Pt4Zn9Zr11 in Cmmm / DFT (r2SCAN) / states at the Fermi level 0.52 per eV per atom
C10H5FN2 in P-1 / r2SCAN+rVV10 / bulk modulus 13 GPa
NNb in I41md / r2SCAN shifted to the HSE06 gap / refractive index at 589 nm (across c) 5.98 / refractive index at 589 nm (along c) 5.66
Ge4Ir5Sr2 in Fmmm / DFT (r2SCAN) / computed band gap 0.00 eV
Ce2N2Se in P63/mmc / hybrid DFT (HSE06) / computed band gap 1.88 eV
Br5Cs3I2Tl2 in I4/mmm / r2SCAN+rVV10 / band centre from the Fermi level (filled shells, I 5p) -1.73 eV / electrons per atom (filled shells, Br 4p) 5.4 / band centre from the Fermi level (filled shells, Br 4p) -2.64 eV
CrPd2Ag in P4/mmm / DFT (r2SCAN) / mean Bader basin volume (Cr) 11.4 Å³ / mean Bader basin volume (Pd) 17.2 Å³ / mean Bader basin volume (Ag) 15.9 Å³
C3H6KO7P in P212121 / r2SCAN+rVV10 / mean Bader basin volume (K) 20.1 Å³ / mean Bader basin volume (H) 3.6 Å³ / mean Bader basin volume (C) 6.2 Å³ / mean Bader basin volume (P) 2.9 Å³ / mean Bader basin volume (O) 17.1 Å³
Co2PdTi3 in P4/mmm / DFT (r2SCAN) / mean interband ε2 from 800 to 2500 nm 42
Sr(OH)I in Pnma / DFT (r2SCAN) / elastic constant (C11) 50.0 GPa / elastic constant (C12) 12.8 GPa / elastic constant (C13) 16.4 GPa / elastic constant (C22) 63.2 GPa / elastic constant (C23) 16.5 GPa / elastic constant (C33) 35.1 GPa
C19H24Cl2N2O9 in P1 / r2SCAN+rVV10 shifted to the HSE06 gap / refractive index at long wavelengths 1.69 / electronic permittivity 2.86 / refractive index at 589 nm 1.73 / birefringence at long wavelengths 0.183 / birefringence at 589 nm 0.223 / Abbe number 22
FeHfRhSn in F-43m / DFT (r2SCAN) / energy of formation -0.50 eV/atom
GaNi2Tb6 in Immm / DFT (r2SCAN) / unscreened plasma energy of free electrons 1.95 eV / least unscreened plasma energy over polarisations 1.57 eV / lowest plasmon 13.08 eV / plasmonic quality −ε1/ε2 at 633 nm 0.20 / sunlight absorbed by an opaque piece 41 % / daylight through a 10 nm film 26 %
Au3La3Y2 in Immm / DFT (r2SCAN) / nearest neighbours (Y–Au) 2.96 Å / nearest neighbours (La–Au) 3.21 Å
Cl5FK2Re in I4mm / r2SCAN+rVV10 / electron mass (in the ab plane) 9.4 m_e
Br3ClTc in Cc / r2SCAN+rVV10 shifted to the HSE06 gap / computed onset above band gap 0.05 eV / onset of direct absorption at 10 per μm 2.66 eV / direct absorption at 589 nm 0.00 per μm / efficiency of an ideal solar cell 0.5 μm thick by direct absorption 13.5 %
Al4Au2Y in Pnma / DFT (r2SCAN) / computed band gap 0.00 eV
C12H14FeN2O2S2 in P-1 / r2SCAN+rVV10 / electron mass (at 7° from b) 5.4 m_e / electron mass (at 5° from the normal to the bc plane) 7.2 m_e
MoRuV2 in P4/mmm / DFT (r2SCAN) / interband ε2 (0.5 eV) 61 / interband ε2 (0.75 eV) 110 / interband ε2 (1 eV) 73 / interband ε2 (1.25 eV) 47 / interband ε2 (1.5 eV) 40 / interband ε2 (2 eV) 34
Ti2NbPd9 in P4/mmm / DFT (r2SCAN) / nearest neighbours (Ti–Pd) 2.73 Å / nearest neighbours (Pd–Pd) 2.76 Å / nearest neighbours (Nb–Pd) 2.77 Å
BrCl2Y2 in C2/m / r2SCAN+rVV10 / bulk modulus 37 GPa
NaOsO3 in Pnma / DFT (r2SCAN) / elastic constant (C44) 73.1 GPa / elastic constant (C55) 155 GPa / elastic constant (C66) 79.3 GPa
RbSbSiS4 in P21/m / r2SCAN+rVV10 shifted to the HSE06 gap / refractive index at 589 nm (at 5° from c) 2.48 / refractive index at 589 nm (along b) 2.61 / refractive index at 589 nm (nearly perpendicular to the bc plane) 2.62
Au12InZn3 in P4/mmm / DFT (r2SCAN) / plasma frequency 7.19 eV / rms Fermi velocity 10.4 ×10⁵ m/s / resistivity times mean free path 10.4 ×10⁻¹⁶ Ω m² / lowest plasma frequency 6.53 eV / highest plasma frequency 7.49 eV / resistivity times mean free path along best axis 9.75 ×10⁻¹⁶ Ω m²
Co3FeSb12 in R-3 / DFT (r2SCAN) / energy of formation -0.09 eV/atom
Bi2O7Pd2 in Fd-3m / hybrid DFT (HSE06) / computed least direct gap 1.63 eV / computed band gap with spin-orbit coupling 1.52 eV / computed least direct gap with spin-orbit coupling 1.52 eV
In5Sc3 in Cmmm / DFT (r2SCAN) (remark: metallic, and in good metals electrons carry most of the heat) / bulk over shear modulus 1.86 / longitudinal sound speed 4.28 km/s / transverse sound speed 2.40 km/s / mean sound speed 2.67 km/s / Debye temperature 281 K / minimum lattice thermal conductivity 0.63 W/(m K)
CrNi14Pt in P4/mmm / DFT (r2SCAN) / energy of formation 0.00 eV/atom
CCo4Mn2Sn2 in I4/mmm / DFT (r2SCAN) / electrons per atom (filled shells, Sn 5p) 3.0 / band centre from the Fermi level (filled shells, Sn 5p) -4.11 eV / electrons per atom (filled shells, C 2p) 3.5 / band centre from the Fermi level (filled shells, C 2p) -4.92 eV
RbNaTl2Cl8 in I-4 / r2SCAN+rVV10 / nearest neighbours (Tl–Cl) 2.46 Å / nearest neighbours (Na–Cl) 2.98 Å / nearest neighbours (Rb–Cl) 3.18 Å
GeIrSiY2 in C2/m / DFT (r2SCAN) / net spin moment (with spin-orbit coupling) 0.50 μB per formula unit
O4SnW in P2/c / r2SCAN with spin–orbit coupling / valence spin splitting 0.00 meV / valence spin splitting coefficient α 0.00 eV Å / conduction spin splitting 0.00 meV / conduction spin splitting coefficient α 0.00 eV Å